Computed values

CsBa2AsBr2 in P-6m2, +1.5% biaxial strain in the (0001) plane | GGA-PBE (remark: without LO-TO splitting) | top zone-centre optical mode 146 cm⁻¹
PdTa2S5, sheet, on the lattice of PdTa2Se5 | GGA-PBEsol | electron affinity χ 5.38 eV
rhombohedral Bi in R-3m | GGA-PBEsol (remark: doubtful) | density of states N(E) averaged over approximately EF ± 0.4 eV 0.191 states/eV per atom
KBiTi2O6 in Pmm2 | MACE-MPA-0 (machine-learned potential) | formation energy -2.61 eV atom⁻¹
cubic GeSnO₃ in Pm3̄m | MS2 | average volume per atom 12.8 Å^3/atom
KMoS2 in P-1, -2% uniaxial strain along [100] | GGA-PBEsol | E_strain 3.597 meV atom⁻¹ | uniaxial normal stress (compression negative) -2.869 GPa
orthorhombic GeSiO₄ in Cmmm, -1.5% biaxial strain in the (001) plane | GW (G₀W₀@PBE) | theoretical smallest direct gap 5.187 eV
orthorhombic PdNiGe₂ in Pmn2₁, +1.8% shear strain between [100] and [001] | GGA-PBE | theoretical E_gap 0.00 eV
ZrMoS4 in P-6m2, +3% biaxial strain in the (0001) plane, other dimensions held | rev-vdW-DF2 | average nearest-neighbor distance ⟨dNN⟩ 2.524 Å | shortest Zr nearest-neighbour distance 2.560 Å | longest Zr–neighbour distance in the first coordination sphere 2.560 Å
orthorhombic Ga₅AlSb₆ in C222 | RPBE (remark: doubtful: so small a gap may close between the k-points) | theoretical E_gap 0.09 eV
Ba3CoMnO6 in R-3c | r²SCAN | magnetization M 0.36 μB per atom
2H-copper indium oxide in P6₃/mmc | WC | theoretical E_gap 0.34 eV
rhombohedral In₃GaO₆ in R32, R32 order with 50% unlike pairs | GGA-PBE | formation energy -1.58 eV atom⁻¹
rhombohedral LiHF₂ (lithium bifluoride) in R3̄m | GGA-PBEsol | average volume per atom 8.4 Å^3/atom
orthorhombic Ga₂Al₂P₃As in Amm2, -2.4% uniaxial strain along [010] | GGA-PBE | longest Al–neighbour distance in the first coordination sphere 2.438 Å | average lateral strain 0.558 %
triclinic Li₂BiSbF₁₂ in P1̄ | GGA-PBEsol | Debye temperature ΘD from the average sound velocity 271.7 K
Li2TaNbO6 in R3 | SevenNet-0 (machine-learned potential) | average volume per atom 11.0 Å^3/atom
LiOH in P4/nmm, -2.4% uniaxial strain along [110] | PBE+D3(BJ) | theoretical smallest direct gap 4.380 eV
monoclinic MgZn₂O₃ in Cm, +1% biaxial strain in the (001) plane | LDA | mh* (harmonic average over directions) 0.707 m0
Mg2Zr3O8 in P63mc | rigid-ion Morse (force field) | average volume per atom 12.8 Å^3/atom
tetragonal Co₂NiPtGe₂Si₂ in P4mm | GGA-PBEsol | largest local spin magnetic moment μ_spin 0.097 μ_B | relative energy E_rel (reference: Pmm2 ordering) 0.211 meV atom⁻¹
HgMg2SeTe2 in I-4m2 | GGA-PBE | formation energy -0.74 eV atom⁻¹
WMoP2I2 in Pmc21, at 1 GPa | optB88-vdW | density of states N(E) averaged over approximately EF ± 0.4 eV 0.595 states/eV per atom
hexagonal Co₆MoSi₆ in P6/mmm | r2SCAN+rVV10 | average volume per atom 11.3 Å^3/atom